First-principles data

When TiWGe$_2$Si$_2$ in C2, No. 5 is calculated with r2SCAN meta-GGA, the average volume per atom is 14.6 Å³ per atom.

We ran PET-OMat-S+D3(BJ) (machine-learned potential) on ordered In$_{0.4}$Ga$_{0.2}$Al$_{0.4}$N in Cm, No. 8 and found that its average volume per atom is 12.5 Å³ per atom.

When Hf$_2$TiCo$_3$Ge$_2$Si in Pm, No. 6 is calculated with MACE-MPA-0 (machine-learned potential), the average volume per atom is 14.5 Å³ per atom.

When Mo$_3$MnAl$_2$ in P4mm, No. 99 is calculated with MACE-MPA-0 (machine-learned potential), the average volume per atom is 14.6 Å³ per atom.